Computed values

## a Ga dangling bond (backed by three N) near the interface of SiO2 on the polar faces of GaN, 0.7 Å into the GaN from interface 1, the Ga face, (0001), of GaN against SiO2, total charge 0, reaction: among the atoms of Ga-H + HCl, a step that breaks Ga-H and O-H and forms Ga-Cl and H-H
r2SCAN+rVV10 results
remark: one path at one site in one model; not checked against measurements
energy of the initial state relative to the neutral passivated site alone and HCl in the gas: -0.75 eV
energy of the final state relative to the neutral passivated site alone and HCl in the gas: -0.89 eV

## N3≡Ga• dangling bond near the SiO2/Al0.25Ga0.75N polar-face interfaces, 0.6 Å into the Al0.25Ga0.75N from interface 1, the metal face, (0001), of Al0.25Ga0.75N against SiO2, total charge 0, reaction: among the atoms of Ga-H + HCl, a step that breaks Ga-O, Ga-H and Cl-H and forms Al-Cl and H-H
HISS results
remark: one path at one site in one model; an end point may not be fully relaxed; may include a change elsewhere in the stack; not checked against measurements
energy of the initial state relative to the neutral passivated site alone and HCl in the gas: 0.84 eV

## Ge dangling bond back-bonded to three O atoms near the GeO2/Ge(001) interface, 3.7 Å into the amorphous GeO2 from interface 2, total charge 0, reaction: Ge-H + HCl → Ge-Cl + H2
HSE06 results
remark: one path at one site in one model; the reactants have a lower arrangement; not checked against measurements
energy of the initial state relative to the neutral passivated site alone and HCl in the gas: 0.05 eV